Computed values

unmodified RuO$_{2}$ (110) surface, ordered monolayer of the carboxylic acid C5H10O2 (R-COOH → RCOO* + H*, R = butyl, H* on a surface anion), molecular coverage 5.1 nm⁻², 2 per periodic cell; r²SCAN+rVV10 on rev-vdW-DF2 geometries (remark: not checked against measurements; r2SCAN+rVV10's magnetism here may be an artefact); work function of the surface without the monolayer: 5.61 eV
clean Au(111), ordered monolayer of the amine C6H7N (R-NH2 → RNH2*, R = phenyl), molecular coverage 3.92 nm⁻², 2 per periodic cell; rev-vdW-DF2 (remark: not checked against measurements; without the herringbone reconstruction); work function of the surface without the monolayer: 5.49 eV
bare Al(111), ordered monolayer of the alkyne C12H5F17 (R-C≡CH → RCC* + ½ H2, R = 1H,1H,2H,2H-perfluorodecyl), 3.63 molecules per nm², 1 per cell; r²SCAN+rVV10 on rev-vdW-DF2 geometries (remark: not checked against measurements); work function of the surface without the monolayer: 4.17 eV
clean Ti(0001), ordered monolayer of the phosphonic acid C12H27O3P (R-PO(OH)2 → RPO3H* + ½ H2, R = dodecyl), molecular coverage 3.85 nm⁻², 2 per periodic cell; optB88-vdW on rev-vdW-DF2 geometries (remark: not checked against measurements; r2SCAN+rVV10's magnetism here may be an artefact; noisy by about 0.05 eV); work function of the surface without the monolayer: 4.58 eV